Simulation summary

| Formula | Functional | Distance to the nearest Ni atom at the step's foot [Å] | net Bader charge at the bottom of the step [e] | Hirshfeld spin moment, absolute value, at the step's foot [μ_B] |
|---|---|---|---|---|
| isolated Ir adatom on Ni(111) at an A step (square microfacet) | RPBE | 2.42 | -0.38 | 1.29 |